DFT results

Compound & System & Method & Remark & Bader charge of C (ground state) [e] & Bader charge of C (with the core hole, counting its charge) [e] & Adsorbate's gain of Bader electrons with the core hole (which overstates the charge transfer) \\
\hline
OH-terminated amorphous Al$_{2}$O$_{3}$ (7.2 OH nm⁻²) & C atom (in a molecule with no bond to the surface; bonded to 3 H and Si; C-Si 1.84 Å) of intact adsorbed SiMe3Cl, areal coverage of 0.90 per square nanometer & r2SCAN on r2SCAN+rVV10 geometries & one small patch, and a learned potential made the glass; the surface is metastable, as it has a lower form; at best metastable, as a reacted form is lower & -0.89 & -1.49 & 0.10 \\